Within r2SCAN+rVV10, the reaction Ru(tmm)(CO)3 → RuC6H6O2* + CO* (Ru(tmm)(CO)3 = tricarbonyl(trimethylenemethane)ruthenium) on (2×1) oxygen-covered Mo(110) surface (½ ML in threefold sites) (surface cell area 1.12 nm²) (remark: not checked against measurements) is found to have a reaction energy (from the separated reactants to the adsorbed products) of -1.22 eV.
The reaction CCTBA → Co2(CO)5(C6H10)* + CO* (CCTBA = dicobalt hexacarbonyl tert-butylacetylene) at a full inhibitor layer of aniline (bound by aniline → C6H6N* + ½ H2; 5.4 per nm²), less one molecule per cell, on clean Cu(111) surface (surface cell area 1.48 nm²) was studied in rev-vdW-DF2//r2SCAN+rVV10 (remark: not checked against measurements; a product has no bond to the surface, and might desorb; a surface atom is drawn up, over an unknown barrier), where its reaction energy (from the separated reactants to the adsorbed products) equals 1.17 eV.
The reaction MoO2Cl2 → MoO2Cl* + Cl* at a full inhibitor layer of 2,2,6,6-tetramethyl-3,5-heptanedione (enol) (bound by Hthd → C11H19O2* + ½ H2; 1.7 per nm²) on TiN (100), bare (surface cell area 1.78 nm²) was studied in optB88-vdW//r2SCAN+rVV10 (remark: not checked against measurements; its electronic state is in doubt), where its reaction energy (from the separated reactants to the adsorbed products) equals -3.77 eV.
The reaction Mo(CO)5* + H2 → Mo(CO)4(H2)* + CO on methylated amorphous SiO2 (a model of SiOCH), with 2.8 Si-CH3 and 1.4 OH per nm², carrying the product of Mo(CO)6 → Mo(CO)5* + CO (1.45 nm² cell) was studied in r2SCAN+rVV10 (remark: not checked against measurements; one patch of a glass that a learned potential made; the slab may have a lower form), where its reaction energy (from the separated reactants to the adsorbed products) equals 0.99 eV, its reaction energy (from the separated reactants to the separated products) equals 1.22 eV and its desorption energy of the gaseous product equals 0.22 eV.
Within HSE06-D3(BJ)//r2SCAN+rVV10, the reaction O-H* + HfCpCl3 → O-Hf(C5H5)Cl2* + HCl (HfCpCl3 = trichloro(cyclopentadienyl)hafnium) at a full inhibitor layer of acetylacetone (enol) (bound by Hacac + OH* → C5H7O2* + H2O; 3.3 per nm²) on OH-terminated amorphous HfO2 (6.7 OH nm⁻²) (surface cell area 1.19 nm²) (remark: not checked against measurements; a surface atom is drawn up, over an unknown barrier; one patch of a glass that a learned potential made) is found to have a reaction energy (from the separated reactants to the separated products) of 1.59 eV.
Within r2SCAN+rVV10, the reaction C4H11OSi* → CH2* + C3H9OSi* at a full inhibitor layer of methoxytrimethylsilane (bound by SiMe3(OMe) → SiC4H11O* + ½ H2; 2.5 per nm²) on bare Ru(0001) (1.57 nm² cell) (remark: this method missed its lab check on layers' densities and losses; some of the layer's molecules broke further as it was packed; the products may lie far above their lowest places) is found to have a reaction energy (to the adsorbed products) of -0.52 eV.
Within RPBE//r2SCAN+rVV10, the reaction Hf(NMe2)4 → Hf(NMe2)3* + NMe2* (with further changes of bonds; Hf(NMe2)4 = tetrakis(dimethylamido)hafnium) on bare (010) surface plane of NiSi (Pnma indexing, shortest cell edge along b) (surface cell area 1.13 nm²) (remark: not checked against measurements; other bonds change too; the slab has a lower form) is found to have a reaction energy (from the separated reactants to the adsorbed products) of 0.34 eV.
Within ωB97M-V//r2SCAN+rVV10, the reaction MoH2(C5H5)* + H2 → MoH3* + CpH on amorphous Si3N4 with 4.3 NH2 and 4.3 NH per nm², carrying the product of N-H* + MoCp2H2 → N-MoH2(C5H5)* + CpH (surface cell area 1.16 nm²) (remark: not checked against measurements; its edge-sharing tetrahedra may be unusually reactive; one patch of a glass that a learned potential made; the slab has a lower form) is found to have a reaction energy (from the separated reactants to the adsorbed products) of 0.65 eV, a reaction energy (from the separated reactants to the separated products) of 2.75 eV, a reaction energy (from the separated reactants to the separated products, with the surface annealed) of 2.20 eV and a desorption energy of the gaseous product of 2.10 eV.
Within rev-vdW-DF2//r2SCAN+rVV10, the reaction [C6H6N]* + MoO2Cl2 → Cl* + [C6H6N]MoO2Cl at a full inhibitor layer of aniline (bound by aniline + OH* → C6H6N* + H2O; 4.9 per nm²), less one molecule per cell, on wurtzite ZnO(0001) surface hydroxylated with 5.6 OH/nm² at bridging sites (surface cell area 1.44 nm²) (remark: not checked against measurements; the polar slab has an unscreened field) is found to have a reaction energy (from the separated reactants to the adsorbed products) of -0.27 eV and a reaction energy (from the separated reactants to the separated products) of 0.01 eV.
Within optB88-vdW//r2SCAN+rVV10, the reaction Si3H8 → SiH2(SiH3)* + SiH3* (opening one of the surface's Si-Si bonds) on H–Si(110) (every top-layer Si singly H-terminated) (surface cell area 1.25 nm²) (remark: not checked against measurements) is found to have a reaction energy (from the separated reactants to the adsorbed products, with the surface annealed) of 0.61 eV.
The reaction O-[C3H9Si]* + MoCl5 → O-MoCl4* + [C3H9Si]Cl at a full inhibitor layer of (dimethylamino)trimethylsilane (bound by SiMe3(NMe2) + H* → SiC3H9* + C2H7N; 2.7 per nm²), less one molecule per cell, on amorphous MoO3 with 4.1 OH per nm² (a model of molybdenum's native oxide) (1.46 nm² cell) was studied in optB88-vdW//r2SCAN+rVV10 (remark: not checked against measurements; a product has no bond to the surface, and might desorb; a surface atom is drawn up, over an unknown barrier; its electronic state is in doubt; may be too low, as electrons probably enter the slab's coarsely sampled conduction band; one patch of a glass that a learned potential made; other bonds change too), where its reaction energy (from the separated reactants to the adsorbed products) equals -0.19 eV and its reaction energy (from the separated reactants to the separated products) equals 0.45 eV.
Within rev-vdW-DF2//r2SCAN+rVV10, the reaction Ru(tmm)(CO)3 → Ru(tmm)(CO)2* + CO (Ru(tmm)(CO)3 = tricarbonyl(trimethylenemethane)ruthenium) at a full inhibitor layer of aniline (bound by aniline + OH* → C6H6N* + H2O; 3.6 per nm²), less one molecule per cell, on wurtzite-structure (B4) CoO(0001) with 5.7 bridging OH per nm², standing in for the native oxide of cobalt (surface cell area 1.40 nm²) (remark: not checked against measurements; other bonds change too; this method nearly closes the oxide's gap) is found to have a reaction energy (from the separated reactants to the adsorbed products) of 0.43 eV and a reaction energy (from the separated reactants to the separated products) of 0.87 eV.
Within r2SCAN+rVV10, the reaction LaCp3 → C15H14La* + H* (by C-H scission; LaCp3 = tris(cyclopentadienyl)lanthanum) at a full inhibitor layer of aniline (bound by aniline → C6H6N* + ½ H2; 2.7 per nm²) on clean W(110) surface (surface cell area 1.48 nm²) (remark: not checked against measurements; the inhibitors move aside, over an unknown barrier) is found to have a reaction energy (from the separated reactants to the adsorbed products) of -0.73 eV.
The reaction MoOCl4 → MoCl4* + O* on bare Rh(111) (0.99 nm² cell) was studied in rev-vdW-DF2//r2SCAN+rVV10 (remark: not checked against measurements; its electronic state is in doubt; r2SCAN+rVV10's magnetism here may be an artefact), where its reaction energy (from the separated reactants to the adsorbed products, with the surface annealed) equals -2.86 eV.